Calculated properties

## the reaction MoOI2* → MoOI* + I* on Si-terminated Mo5Si3(110)
RPBE//rev-vdW-DF2 results
remark: this method puts whole depositions too far uphill
ΔEr (each adsorbed species calculated separately): -0.16 eV

## HfO2 (space group Pca21), Al on Hf's site next to F on O's site, charge +1, spin 1/2, on the O site with 3 Hf at a mean 2.10 Å, about C1 symmetry, nucleus: Hf with 7 O at 2.01 to 2.55 Å, 2.55 Å from the atom with the most spin
PBEsol on HSE06 geometries results
remark: a lower, rearranged state exists; the electron may be partly the host's own
∫(ρ↑ − ρ↓) dV over the atom's Voronoi cell: -0.001 electrons

## Al3Nb (space group I4/mmm), interstitial O next to a vacancy of Nb, D022 structure
DFT (r2SCAN) results
relaxation volume in a 256-site supercell: -1.4 Å³
d_min(defect–Al): 1.99 angstrom
separation between the O defect and the vacancy center: 1.60 angstrom
Q_Bader(O), defect atom: -1.91 e

## reduced-density amorphous InGaZnO₄ (ρ = 4.75 g cm⁻³), O atom (neighbours Ga at 1.81 Å (which has 4 O), Zn at 1.84 Å (3 O), Zn at 1.91 Å (4 O)), defect-free, melt-quenched sample 7, broadened by 1 eV, energy scale aligned to the experimental peak of ZnO
LAK with a full core hole on r2SCAN geometries results
remark: such values missed their lab check; a learned potential made the glass
O K-edge onset energy (σ = 0.25 Mb): 532.50 eV
intensity-weighted mean energy of the O K-edge absorption (528–548 eV): 538.55 eV
X-ray energy at which the O K-edge absorption has its only peak: 535.4 eV

## amorphous Al₂O₃ sandwiched between TiN(001) electrodes, N atom (bonded to 1 H at 1.04 Å and 3 Ti at 2.14 to 2.16 Å; bonded to the added H; 4.2 Å into the electrode from the electrode's other outer plane) at interstitial H (3.6 Å into the electrode from the electrode's outer plane) in a stack
r2SCAN ΔSCF results
remark: atoms' shifts narrowly missed their lab check; one small model of the interface; the stack has a lower, rebuilt form
N 1s XPS peak position in binding energy (EF = 0, calibrated to one measured peak): 397.98 eV
ΔEB(N 1s) relative to the electrode-interior average without the defect: 0.85 eV

## GaN(10-10), with one OH on each top Ga and one H on each top N, after replacing 2.0 OH per nm² by F, 0.99 nm² cell
r2SCAN+rVV10 results
mean Bader charge before modification of surface Ga bonded to 1 F of the added atoms: 1.75 e
mean Bader charge of surface Ga bonded to 1 added F, after modification: 1.79 e
initial mean bond distance to back-bonded N neighbours, intact bonds, for surface Ga that takes up 1 added F: 1.946 angstrom
⟨d(Ga–N)⟩ of the intact back bonds after modification for surface Ga bonded to 1 of the added F atoms: 1.935 angstrom

## rutile GeO₂, germanium-site arsenic (As_Ge), charge 0, spin 1/2, about D2h symmetry, nucleus: O with 2 Ge at 1.87 Å and 1 As at 1.95 Å, 1.95 Å from the atom with the most spin, mean of 2 alike
PBEsol on HSE06 geometries results
remark: this charge is never the stable one
¹⁷O Fermi contact term: -96.4 MHz
¹⁷O anisotropic hfi parameter (A∥ − a)/2: -8.62 MHz
¹⁷O nuclear quadrupole coupling e²Qq/h: 8.05 MHz
∫(ρ↑ − ρ↓) dV over the atom's Voronoi cell: 0.060 electrons

## monolayer GaSe-type AlS on a polar monolayer of α-In2Se3-type Ga2S3, 1×1 on 1×1 cells, the polar layer strained to fit, the polar layer's dipole away from GaSe-type AlS, which lies on its sixfold side
optB86b-vdW results
remark: not checked against measurements
interlayer gap Δz between the interfacial atomic planes: 3.130 angstrom
electrostatic potential step ΔV (upper minus lower vacuum): -1.395 V

## gaseous SnCl2(NEt2), name: dichloro(diethylamido)tin
G0W0@ωB97X-D3(BJ)//ωB97X-D3(BJ) results
remark: not checked against measurements
EB of occupied level 7 (numbered from the HOMO, degenerate levels grouped): 11.8 eV
EB of occupied level 8 (numbered from the HOMO, degenerate levels grouped): 12.0 eV
EB of occupied level 9 (numbered from the HOMO, degenerate levels grouped): 12.3 eV
EB of occupied level 10 (numbered from the HOMO, degenerate levels grouped): 13.2 eV
EB of occupied level 11 (numbered from the HOMO, degenerate levels grouped): 13.6 eV
EB of occupied level 12 (numbered from the HOMO, degenerate levels grouped): 13.9 eV

## Ge4Se3S (space group P-1), Ru on Ge's site, an ordered alloy, on the 2i site with 1 S + 2 Se neighbours at a mean 2.53 Å
r2SCAN+rVV10 results
remark: this charge state isn't settled
r_min(Ru–Ge), charge state q = -2: 2.38 angstrom
magnitude of the Ru displacement from its lattice site for defect charge -2: 0.91 angstrom

## amorphous In-Ga oxide (In:Ga = 2:1), O atom (neighbours Ga at 1.84 Å (which has 4 O), In at 2.08 Å (5 O), In at 2.19 Å (5 O); 2.13 Å from the defect) at an O vacancy (charge +2; the missing O was bonded to 2 In and 1 Ga; nearest metals Ga at 2.0 Å, In at 2.3 Å, In at 2.6 Å, Ga at 2.9 Å and Ga at 3.7 Å)
r2SCAN ΔSCF results
remark: not checked against measurements; a learned potential made the glass; without the cell's charged background, about 0.2 eV higher per unit of positive charge
ΔEB(O 1s) with respect to the pristine-film O average: 0.34 eV

## dissociation of adsorbed HCHO into adsorbed CH₂ and O on Ir(111) with 1.9 preadsorbed Cp ligands per nm², 1.61 nm² surface supercell
harmonic transition-state theory on r2SCAN+rVV10//rev-vdW-DF2 results
remark: the same calculation in rev-vdW-DF2 missed its lab check on clean surfaces' barriers; the layer has a lower arrangement that the search missed
log₁₀ of the forward rate constant kf (s⁻¹) at 200 °C: 2.2
log₁₀ of the forward rate constant kf (s⁻¹) at 300 °C: 4.2
log₁₀ of the forward rate constant kf (s⁻¹) at 400 °C: 5.5

## Pt at the bcc Mo Σ19 (116)[1-10] symmetric tilt boundary, areal solute density 1/0.61 nm⁻²
DFT-PBEsol results
remark: the same calculation in r2SCAN missed its lab check
E_seg,min (from a bulk Mo substitutional site, negative if bound): -1.57 eV

## ZnO (wurtzite), Mn content 4.17% of cation sites, σ = 0, single SQS configuration, Zn₄₆Mn₂O₄₈
DFT (r2SCAN) results
remark: not checked against measurements
a-axis lattice constant: 3.241 angstrom
c lattice parameter: 5.220 angstrom

## tetragonal (P42/nmc) Hf0.5Zr0.5O2 with Ta on 12.5% of the cation sites and N on 6.25% of the anion sites, stress-free, one quasi-random Hf14Zr14Ta4O60N4 cell
DFT (LDA) results
remark: the same calculation in r2SCAN+rVV10 missed its lab check; the tetragonal cell is distorted, and is tetragonal only on average
mean strain-clamped static permittivity, electronic plus ionic: 46.9
smallest principal component of the clamped static dielectric tensor: 21.9
intermediate principal static dielectric constant at constant strain: 46.0
highest principal static k value at fixed strain: 72.9

## 4H-SiC (space group P6₃mc), phosphorus-magnesium pair (P_C–Mg_Si), 4H, charge +2, S = 3/2, quasi-cubic C and Si sites, approx. C_3v symmetry
DD-PBE0 on HSE06 geometries results
remark: such values missed their lab check; not corrected for spin contamination
DSS: 510 MHz
magnitude of the zero-field splitting parameter E (spin-spin contribution only): 0.00 MHz